DFT results

Task: estimate the DD-PBE0 on HSE06 geometries result for Si-site Fe (FeSi) in 4H-SiC (4H polytype, charge +1, spin 3/2, on the hexagonal site of Si, about C3v symmetry) (remark: the ground state is unsure).
Answer: summed spin population Σρ(C) -0.22 electrons, summed spin population Σρ(Fe) 3.01 electrons and summed spin population Σρ(Si) 0.21 electrons